Simulation summary

1. dissociative electron ionisation of an isolated SiBr$_{2}$ molecule into SiBr⁺, atomic bromine and 2 outgoing electrons: CCSD(T)//ωB97X-D3(BJ) (remark: not checked against measurements) thermochemical threshold at 0 K 10.89 eV
2. gas-phase dissociative ionization e⁻ + Si(OH)3(OMe) → Si(OH)2(OMe) + OH⁺ + 2 e⁻: ωB97M-V//ωB97X-D3(BJ) (remark: not checked against measurements) thermochemical threshold at 0 K 18.89 eV
3. gas-phase dissociative electron attachment e⁻ + SiCl2(OMe) → SiCl2⁻ + OCH3: ωB97M-V//ωB97X-D3(BJ) (remark: not checked against measurements) thermochemical threshold at 0 K 1.77 eV
4. gas-phase dissociative ionization e⁻ + MeOCH2CH2OMe → CH3OCHCH2OCH3⁺ + H + 2 e⁻, parent molecule: 1,2-dimethoxyethane: PBE0-D3(BJ)//ωB97X-D3(BJ) thermochemical threshold at 0 K 10.22 eV